{"compound": "orthorhombic W2MoSi6(001) surface", "space_group": "C222, no. 21", "system": "6.6 Å thick film", "method": "WC", "electron work function [eV]": 4.35}
{"compound": "hexagonal NbSbI", "space_group": "P-6m2, no. 187", "method": "MS2", "electronic density of states near the Fermi level (within about 0.4 eV) [states/eV per atom]": 0.645}